First-principles data

MACE-MPA-0 (machine-learned potential) run on TiNi3 (I4/mmm) finished: heat of formation = -0.41 eV per atom [measured: TiNi3 (P63/mmc): formation enthalpy -140.16 kJ/mol (298 K)]